Computed values

Nb2SeS2 (space group No. 11)
functional: r2SCAN+rVV10
net magnetic moment μ: 0.00 μB/atom

Fe2Pd (space group No. 139)
functional: r²SCAN
net magnetic moment μ: 2.12 μB/atom

Li2Sn3S4 (space group R-3m)
functional: r2SCAN+rVV10
net magnetic moment μ: 0.00 μB/atom

Al6B (space group No. 148)
functional: r²SCAN
net magnetic moment μ: 0.00 μB/atom

Sr3RhO5 (space group Pcca)
functional: r²SCAN
remark: the magnetic order is undecided
net magnetic moment μ: 0.11 μB/atom

W9Si (space group Cmmm)
functional: r²SCAN
net magnetic moment μ: 0.00 μB/atom

Ba3MgTe4 (space group P21/m)
functional: r2SCAN+rVV10
net magnetic moment μ: 0.00 μB/atom

Sc2GeS5 (space group No. 44)
functional: r2SCAN+rVV10
net magnetic moment μ: 0.00 μB/atom

Be9BO9N (space group No. 8)
functional: r²SCAN
net magnetic moment μ: 0.00 μB/atom

BeHgGe2As4 (space group No. 121)
functional: r²SCAN
net magnetic moment μ: 0.00 μB/atom

LaAl3O6 (space group No. 15)
functional: r2SCAN+rVV10
net magnetic moment μ: 0.00 μB/atom

AlHTe (space group No. 194)
functional: r2SCAN+rVV10
net magnetic moment μ: 0.00 μB/atom

In3N (space group No. 164)
functional: r²SCAN
net magnetic moment μ: 0.00 μB/atom

Li2O2 (space group C2/m)
functional: r²SCAN
net magnetic moment μ: 0.00 μB/atom

Al2VBO6 (space group No. 62)
functional: r2SCAN+U
net magnetic moment μ: 0.00 μB/atom

VRu4Si3 (space group No. 229)
functional: r²SCAN
remark: the magnetic order is undecided
net magnetic moment μ: 0.12 μB/atom

Ti6CuGa (space group No. 123)
functional: r²SCAN
net magnetic moment μ: 0.00 μB/atom

ZnScO2 (space group No. 7)
functional: r²SCAN
net magnetic moment μ: 0.00 μB/atom

SrCdAlF7 (space group No. 13)
functional: r²SCAN
net magnetic moment μ: 0.00 μB/atom

Y3MnO6 (space group No. 36)
functional: r2SCAN+U
net magnetic moment μ: 0.00 μB/atom

Sc3AlCrN5 (space group No. 6)
functional: r²SCAN
net magnetic moment μ: 0.00 μB/atom

Be2ZrTiO6 (space group No. 148)
functional: r²SCAN
net magnetic moment μ: 0.00 μB/atom

Zr2TiN2 (space group No. 12)
functional: r²SCAN
net magnetic moment μ: 0.00 μB/atom

V(AsO4)F (space group No. 62)
functional: r2SCAN+U+rVV10
net magnetic moment μ: 0.14 μB/atom